First-principles data

formula & space group & method & result \\
\hline
Hg$_{3}$I & I4/mmm & r2SCAN+rVV10 & flat-surface solar absorptance 62 %; plasmonic figure of merit −ε′/ε″ at 633 nm 0.00; 633 nm reflectivity 44 %; visible light transmittance of a film 10 nm thick 28 %; difference in reflectivity between polarization directions at a wavelength of 633 nm 0 points; intermediate-to-maximum principal plasma frequency ratio 1 \\
SrPd$_{2}$Al$_{2}$ & I4/mmm & DFT-r2SCAN & flat-surface solar absorptance 23 %; plasmonic figure of merit −ε′/ε″ at 633 nm 2.10; 633 nm reflectivity 83 %; visible light transmittance of a film 10 nm thick 44 %; difference in reflectivity between polarization directions at a wavelength of 633 nm 6 points; intermediate-to-maximum principal plasma frequency ratio 1 \\
LiTlSb$_{2}$ & P4/mmm & r2SCAN+rVV10 & flat-surface solar absorptance 30 %; plasmonic figure of merit −ε′/ε″ at 300 nm 1.11 \\
YTe2 & P4/nmm & r2SCAN+rVV10 & flat-surface solar absorptance 53 %; plasmonic figure of merit −ε′/ε″ at 555 nm 0.00; 555 nm reflectivity 29 %; visible light transmittance of a film 10 nm thick 60 %; difference in reflectivity between polarization directions at a wavelength of 555 nm 8 points \\